Simulation summary

crystal, case, theory, remark, molecular adsorption energy (negative if bound) [eV]
bare Co(0001), "isopropoxodimethylaluminium adsorbed, 0.84 nm² cell", RPBE//r2SCAN+rVV10, not checked against measurements, -0.03
clean Cu(111), "bis(diethylamino)silane adsorbed, cell footprint 1.48 nm²", RPBE//r2SCAN+rVV10, not checked against measurements, 0.87
clean Ru(0001), "MoO2Cl2 adsorbed on a full inhibitor layer of trimethoxy(propyl)silane (bound by Si(nPr)(OMe)3 → SiC6H15O3* + ½ H2; 1.9 per nm²), cell footprint 1.57 nm²", r2SCAN+rVV10, "not checked against measurements; it binds more strongly between the inhibitors; the adsorbed precursor is ionized, so this holds only at about one per cell", -1.01
"H-terminated Si(100)-(2×1), one H per surface dimer atom", "Ge2H6 adsorbed, cell footprint 1.18 nm²", optB88-vdW//r2SCAN+rVV10, not checked against measurements, -0.46
amorphous SiO2 with 4.1 OH per nm², "bis(ethylcyclopentadienyl)ruthenium adsorbed on a full inhibitor layer of 2,2,6,6-tetramethyl-3,5-heptanedione (enol) (bound by Hthd + OH* → C11H19O2* + H2O; 1.4 per nm²), 1.45 nm² cell", r2SCAN+rVV10, not checked against measurements; one patch of a glass that a learned potential made; the reference layer relaxed to a lower form; the slab has a lower form, -0.85
"hydroxylated monoclinic ZrO2(-111), with 4.5 bridging OH per nm²", "MoO2Cl2 adsorbed on a full inhibitor layer of butanal (bound by butanal + H* → C4H9O*; 3.0 per nm²), 1.33 nm² cell", ωB97M-V//r2SCAN+rVV10, not checked against measurements; it binds more strongly between the inhibitors, -1.42
amorphous Al2O3 with 7.2 OH per nm², "MoF6 adsorbed on a full inhibitor layer of ethanol (bound by EtOH + OH* → C2H5O* + H2O; 5.4 per nm²), 1.11 nm² cell", HSE06-D3(BJ)//r2SCAN+rVV10, "not checked against measurements; one patch of a glass that a learned potential made; the adsorbed precursor has a lower state, perhaps behind a barrier; the slab has a lower form", -0.45
amorphous Si3N4 with surface densities of 4.3 NH2 and 4.3 NH per nm², "Hf(NO3)4 adsorbed on a full inhibitor layer of acetylacetone (enol) (bound by Hacac + NH2* → C5H7O2* + NH3; 3.4 per nm²), less one molecule per cell,, cell footprint 1.16 nm²", r2SCAN+rVV10, not checked against measurements; one patch of a glass that a learned potential made; the slab has a lower form, -1.72
bare W(110), "tricarbonyl(trimethylenemethane)ruthenium adsorbed on a full inhibitor layer of acetylacetone (enol) (bound by Hacac → C5H7O2* + ½ H2; 2.7 per nm²), less one molecule per cell,, 1.48 nm² cell", optB88-vdW//r2SCAN+rVV10, not checked against measurements, -4.03
amorphous TiO2 with 4.1×10¹⁴ OH/cm², "(2,4-dimethylpentadienyl)(ethylcyclopentadienyl)ruthenium adsorbed, cell footprint 1.46 nm²", r2SCAN+rVV10, not checked against measurements; one patch of a glass that a learned potential made, -1.42
clean Mo(110), "bis(acetylacetonato)dioxomolybdenum adsorbed on a full inhibitor layer of bis(dimethylamino)dimethylsilane (bound by SiMe2(NMe2)2 → SiC6H17N2* + ½ H2; 2.0 per nm²), less one molecule per cell,, cell footprint 1.54 nm²", rev-vdW-DF2//r2SCAN+rVV10, not checked against measurements, -5.04
amorphous HfO2 with 6.7×10¹⁴ OH/cm², "tetrakis(dimethylamido)hafnium adsorbed on a full inhibitor layer of methanethiol (bound by MeSH + OH* → CH3S* + H2O; 3.3 per nm²), cell footprint 1.19 nm²", ωB97M-V//r2SCAN+rVV10, not checked against measurements; one patch of a glass that a learned potential made, -1.31
amorphous Ta2O5 with 4.7×10¹⁴ OH/cm², "tricarbonyl(1,3-cyclohexadiene)ruthenium adsorbed, cell footprint 1.27 nm²", ωB97M-V//r2SCAN+rVV10, not checked against measurements; one patch of a glass that a learned potential made; the slab has a lower form, -1.15
bare TiN(100), "tricarbonyl(trimethylenemethane)ruthenium adsorbed on a full inhibitor layer of butanethiol (bound by BuSH → C4H9S* + ½ H2; 5.6 per nm²), 1.78 nm² cell", optB88-vdW//r2SCAN+rVV10, not checked against measurements; its electronic state is in doubt; the reference layer relaxed to a lower form, -0.41
"amorphous Si2N2O with 1.7 NH2, 3.4 OH and 3.4 NH per nm²", "MoO2Cl2 adsorbed on a full inhibitor layer of (dimethylamino)trimethylsilane (bound by SiMe3(NMe2) + H* → SiC3H9* + C2H7N; 2.5 per nm²), less one molecule per cell,, 1.18 nm² cell", optB88-vdW//r2SCAN+rVV10, not checked against measurements; one patch of a glass that a learned potential made; the slab has a lower form, -1.14
bare C54-TiSi2(001), "tricarbonyl(trimethylenemethane)ruthenium adsorbed on a full inhibitor layer of acetylacetone (enol) (bound by Hacac → C5H7O2* + H*; 2.6 per nm²), less one molecule per cell,, 1.57 nm² cell", rev-vdW-DF2//r2SCAN+rVV10, not checked against measurements; the slab has a lower form, -1.40
AlN(0001) surface terminated by NH2 on three quarters of the top Al and by NH3 on the remaining quarter, "tricarbonyl(2,3-dimethylbutadiene)ruthenium adsorbed, cell footprint 1.00 nm²", optB88-vdW//r2SCAN+rVV10, not checked against measurements; the polar slab has an unscreened field, -0.80